{"formula": "monoclinic zirconia", "case": "osmium-for-zirconium substitution (Os_Zr), charge -3, spin 1/2, about C1 symmetry, nucleus: O with 1 Os at 2.01 Å and 3 Zr at 2.09 to 2.24 Å, 2.01 Å from the atom with the most spin", "xc": "PBEsol on HSE06 geometries", "remark": "this charge is never the stable one", "isotropic ¹⁷O hyperfine coupling a [MHz]": 1.06, "axial ¹⁷O hyperfine coupling b (A∥ = a + 2b) [MHz]": -8.36, "net spin on the atom (in its Voronoi cell) [electrons]": 0.069}
{"formula": "α-alumina", "case": "defect pair of a carbon-for-aluminum substitution and a carbon-for-aluminum substitution (C_Al–C_Al), charge +3, spin 1/2, about C1 symmetry, nucleus: O with 3 Al at 1.89 to 1.99 Å, with the most spin", "xc": "DD-PBE0 on HSE06 geometries", "isotropic ¹⁷O hyperfine coupling a [MHz]": -60.6, "axial ¹⁷O hyperfine coupling b (A∥ = a + 2b) [MHz]": -127, "quadrupole coupling eQVzz/h of ¹⁷O [MHz]": -13.2, "net spin on the atom (in its Voronoi cell) [electrons]": 0.822}
{"formula": "HfSiO4", "sg": "I41/amd", "case": "Ti on Hf's site next to Y on Hf's site, charge 0, spin 1/2, about C1 symmetry, nucleus: O with 1 Si at 1.67 Å, 1 Ti at 2.04 Å and 1 Hf at 2.69 Å, 2.21 Å from the atom with the most spin", "xc": "r2SCAN on HSE06 geometries", "remark": "in a test radical the isotropic part was over 25% off the all-electron value", "isotropic ¹⁷O hyperfine coupling a [MHz]": -79.0, "axial ¹⁷O hyperfine coupling b (A∥ = a + 2b) [MHz]": -64.7}
{"formula": "monoclinic hafnium oxide", "case": "defect pair of a hydrogen interstitial defect and a tungsten-for-hafnium substitution (H_i–W_Hf), charge -1, spin 1, about C1 symmetry, nucleus: O with 3 Hf at 2.07 to 2.16 Å and 1 W at 2.67 Å, 2.67 Å from the atom with the most spin", "xc": "DD-PBE0 on HSE06 geometries", "isotropic ¹⁷O hyperfine coupling a [MHz]": -20.3, "axial ¹⁷O hyperfine coupling b (A∥ = a + 2b) [MHz]": -3.12, "quadrupole coupling eQVzz/h of ¹⁷O [MHz]": 0.56, "net spin on the atom (in its Voronoi cell) [electrons]": 0.061}
{"formula": "rutile GeO2", "sg": "P42/mnm", "case": "Cu on Ge's site, charge +1, spin 2, about C2v symmetry, nucleus: O with 2 Ge at 1.83 to 1.87 Å and 1 Cu at 1.90 Å, 1.9 Å from the atom with the most spin, mean of 2 alike", "xc": "PBEsol on HSE06 geometries", "remark": "not a gapped ground state in this method", "isotropic ¹⁷O hyperfine coupling a [MHz]": -14.1, "axial ¹⁷O hyperfine coupling b (A∥ = a + 2b) [MHz]": -5.03, "quadrupole coupling eQVzz/h of ¹⁷O [MHz]": 7.42, "net spin on the atom (in its Voronoi cell) [electrons]": 0.170}
{"formula": "HfZrO4", "sg": "Pc", "case": "Mg on Hf's site next to N on O's site, polar orthorhombic phase, Hf and Zr in alternate (001) planes, charge +2, spin 1/2, on the O site with 2 Hf and 1 Zr at a mean 2.11 Å, about C1 symmetry, nucleus: O with 1 N at 1.36 Å, 2 Zr at 2.25 to 2.40 Å and 1 Mg at 2.33 Å, 1.36 Å from the atom with the most spin", "xc": "DFT-HSE06", "isotropic ¹⁷O hyperfine coupling a [MHz]": -17.8, "axial ¹⁷O hyperfine coupling b (A∥ = a + 2b) [MHz]": -24.2, "quadrupole coupling eQVzz/h of ¹⁷O [MHz]": -12.7, "field-gradient asymmetry η": 0.44, "net spin on the atom (in its Voronoi cell) [electrons]": 0.127, "net s spin on the atom (in its PAW sphere) [electrons]": 0.003}
{"formula": "beta-Ga2O3", "sg": "C2/m", "case": "Ca on Ga's site next to Fe on Ga's site, charge -1, spin 5/2, on the Ga site with 6 O at a mean 2.00 Å and the Ga site with 6 O at a mean 2.00 Å, about C1 symmetry, nucleus: O with 2 Ga at 1.83 to 1.85 Å and 1 Fe at 1.99 Å, 1.99 Å from the atom with the most spin", "xc": "r2SCAN on HSE06 geometries", "remark": "in a test radical the isotropic part was over 25% off the all-electron value", "isotropic ¹⁷O hyperfine coupling a [MHz]": -18.0, "axial ¹⁷O hyperfine coupling b (A∥ = a + 2b) [MHz]": -1.85}
{"formula": "tetragonal strontium titanate", "case": "zinc-for-titanium substitution (Zn_Ti), charge -1, spin 1/2, about C1 symmetry, nucleus: O with 2 Ti at 1.98 to 2.10 Å and 3 Sr at 2.70 to 2.80 Å, 2.34 Å from the atom with the most spin", "xc": "r2SCAN on HSE06 geometries", "remark": "this charge is never the stable one; some of the distortion may be the host's own; in a test radical the isotropic part was over 25% off the all-electron value", "isotropic ¹⁷O hyperfine coupling a [MHz]": -62.8, "axial ¹⁷O hyperfine coupling b (A∥ = a + 2b) [MHz]": -60.7}
{"formula": "magnesium oxide (MgO)", "case": "defect pair of an oxygen vacancy and a sodium-for-magnesium substitution (V_O–Na_Mg), charge 0, spin 1/2, about C4v symmetry, nucleus: O with 6 Mg at 2.09 to 2.13 Å, 2.09 Å from the atom with the most spin, mean of 4 alike", "xc": "r2SCAN on HSE06 geometries", "remark": "in a test radical the isotropic part was over 25% off the all-electron value", "isotropic ¹⁷O hyperfine coupling a [MHz]": -18.7, "axial ¹⁷O hyperfine coupling b (A∥ = a + 2b) [MHz]": -3.68}
{"formula": "zircon (ZrSiO4)", "case": "defect pair of a lanthanum-for-zirconium substitution and a lanthanum-for-zirconium substitution (La_Zr–La_Zr), charge -1, spin 1/2, about Cs symmetry, nucleus: O with 1 Si at 1.60 Å and 2 La at 2.32 to 2.38 Å, 2.9 Å from the atom with the most spin", "xc": "DD-PBE0 on HSE06 geometries", "isotropic ¹⁷O hyperfine coupling a [MHz]": -11.1, "axial ¹⁷O hyperfine coupling b (A∥ = a + 2b) [MHz]": -18.9, "quadrupole coupling eQVzz/h of ¹⁷O [MHz]": 2.45, "net spin on the atom (in its Voronoi cell) [electrons]": 0.113}